DFT results

hybrid DFT (HSE06) gives TmTaO$_{4}$ (P2/c) (remark: 4f levels left out) a calculated band-gap energy of 5.7 eV.
DD-r²SCANH with spin-orbit coupling predicts that Mg$_{2}$TeSe (R3m) has a calculated band-gap energy of 3.2 eV.
hybrid DFT (HSE06) gives Zn$_{2}$GaO$_{2}$N (Cmc2$_{1}$) a calculated band-gap energy of 2.4 eV.
DFT (r2SCAN) predicts that Ti$_{6}$O (P$\bar{3}$1c) (spin polarisation off) has a calculated band-gap energy of 0.0 eV.
hybrid DFT (HSE06) gives LiNO3 (lithium nitrate) (#167) a calculated band-gap energy of 5.2 eV.
r²SCAN+rVV10 predicts that In$_{2}$GeSe$_{2}$ (P$\bar{3}$m1) has a calculated band-gap energy of 0.5 eV.
GW (G0W0 from r²SCAN) gives HfSnO$_{4}$ (P2/c) (start: r²SCAN) a calculated band-gap energy of 5.7 eV.
r²SCAN+rVV10 gives Ag2InGaTe2Se2 (C2) a calculated band-gap energy of 0.6 eV.
hybrid DFT (HSE06) gives Sr$_{7}$CdAl$_{12}$O$_{24}$Se$_{2}$ (R3m) a calculated band-gap energy of 3.9 eV.
DFT (r2SCAN) predicts that HgZnS2 (R3m) has a calculated band-gap energy of 0.8 eV.
r²SCANh predicts that TiV$_{2}$O$_{7}$ (Pa$\bar{3}$) has a calculated band-gap energy of 3.2 eV.
hybrid DFT (HSE06) gives GaOF (P4$_{1}$2$_{1}$2) a calculated band-gap energy of 5.1 eV.
DFT (r2SCAN) gives ZnBeGe$_{2}$N$_{4}$ (I$\bar{4}$) a calculated band-gap energy of 2.8 eV.
an optimally tuned hybrid with spin-orbit coupling gives AgMg2InTe4 (I-42m) a calculated band-gap energy of 2.3 eV.
DFT (r2SCAN) predicts that W$_{15}$MnB$_{16}$ (C2) has a calculated band-gap energy of 0.0 eV.
DFT (r2SCAN) gives RbAg$_{2}$SbS$_{4}$ (P3$_{2}$21) a calculated band-gap energy of 1.1 eV.
hybrid DFT (HSE06) gives Ca$_{2}$ZnF$_{6}$ (P$\bar{3}$1m) a calculated band-gap energy of 8.2 eV.
DD-r²SCANH with spin-orbit coupling predicts that CuBe2GaTe4 (I-42m) has a calculated band-gap energy of 1.5 eV.
hybrid DFT (HSE06) gives Ag$_{2}$GaAlO$_{4}$ (Pc) a calculated band-gap energy of 2.2 eV.
hybrid DFT (HSE06) predicts that Y$_{2}$GaP (Cmcm) has a calculated band-gap energy of 0.0 eV.
MS2 predicts that La$_{4}$Ni$_{3}$Rh (Pmm2) has a calculated band-gap energy of 0.0 eV.
DFT (r2SCAN) predicts that Ca$_{7}$ScF$_{16}$ (Fm$\bar{3}$m) has a calculated band-gap energy of 0.5 eV.
DFT (r2SCAN) predicts that Ti$_{35}$Re (P$\bar{6}$m2) has a calculated band-gap energy of 0.0 eV.
DFT (r2SCAN) gives FeAlO$_{4}$ (P2$_{1}$/c) a calculated band-gap energy of 0.3 eV.